Calculations on Ce2O2Te in I4/mmm with r2SCAN meta-GGA yield a density of 6.77 g/cm³, an energy above competing phases of -124 meV/atom and a cohesive energy of 6.39 eV/atom.
Calculations on ZnTi4Ge7 in I-4m2 with DFT-LDA yield a density of 7.02 g/cm³, an energy above competing phases of 1 meV/atom and a states at Fermi level of 0.37 per eV per atom.
Calculations on Zn2FeInTi2P6O24 in R3 with r²SCAN+U yield a density of 3.63 g/cm³ and an energy above competing phases of 25 meV/atom.
With r2SCAN meta-GGA, we obtain for Ga16Ru7Sc6 in Fm-3m a density of 7.42 g/cm³, an energy above competing phases of 45 meV/atom, a cohesive energy of 4.47 eV/atom and a states at Fermi level of 0.48 per eV per atom.
Calculations on Ag4Ba3As4 in Immm with r2SCAN meta-GGA yield a density of 6.93 g/cm³, an energy above competing phases of 41 meV/atom, a cohesive energy of 3.39 eV/atom and a states at Fermi level of 0.11 per eV per atom.
With r2SCAN meta-GGA, we obtain for W7Ta in P4/mmm a density of 18.95 g/cm³, an energy above competing phases of 0 meV/atom, a cohesive energy of 8.03 eV/atom and a states at Fermi level of 0.31 per eV per atom.
With r2SCAN meta-GGA, we obtain for hafnium indium carbide MAX phase (NM calculation) a density of 11.44 g/cm³, a cohesive energy of 6.55 eV/atom and a states at Fermi level of 0.231 per eV per atom. As measured, Hf2InC (P63/mmc) has a density of 11.57 g/cm³ (theoretical density from lattice parameters).
With r2SCAN meta-GGA, we obtain for TiGdO3 in Pnma a density of 7.16 g/cm³, an energy above competing phases of 2 meV/atom and a cohesive energy of 6.94 eV/atom.
With r2SCAN meta-GGA, we obtain for AlTiHf in P63/mmc a density of 7.75 g/cm³, an energy above competing phases of 19 meV/atom, a cohesive energy of 5.22 eV/atom and a states at Fermi level of 0.86 per eV per atom.
With r²SCAN+rVV10, we obtain for AlInCdS4 in I-4 a density of 3.75 g/cm³, an energy above competing phases of 25 meV/atom and a cohesive energy of 3.82 eV/atom.
Calculations on Zn15IrO12S4 in Cm with r2SCAN meta-GGA yield a density of 5.71 g/cm³, an energy above competing phases of 151 meV/atom and a cohesive energy of 3.61 eV/atom.
Calculations on Ti3Pb4TeO13 in R3m with r2SCAN meta-GGA yield a density of 7.81 g/cm³, an energy above competing phases of -9 meV/atom and a cohesive energy of 5.25 eV/atom.
Calculations on AgPtAsS2 in Cmc21 with r2SCAN meta-GGA yield a density of 7.57 g/cm³, an energy above competing phases of -7 meV/atom and a cohesive energy of 3.84 eV/atom.
With r2SCAN meta-GGA, we obtain for CuPt2 in Pnma a density of 17.68 g/cm³, an energy above competing phases of 28 meV/atom, a cohesive energy of 5.20 eV/atom and a states at Fermi level of 0.76 per eV per atom.
Calculations on Ag2Pd3Ba in Cmmm with r2SCAN meta-GGA yield a density of 9.11 g/cm³, an energy above competing phases of 8 meV/atom, a cohesive energy of 3.71 eV/atom and a states at Fermi level of 0.24 per eV per atom.
With r²SCAN+rVV10, we obtain for TlKS3 in Cmc21 a density of 4.34 g/cm³, an energy above competing phases of 15 meV/atom and a cohesive energy of 3.11 eV/atom.